Computed values

[r2SCAN] Na5O10P3 in C2/c, no. 15: electronic part of the relative permittivity at the r²SCAN level = 2.25
[r2SCAN] corundum-type Mg4Nb2O9: electronic part of the relative permittivity at the r²SCAN level = 3.80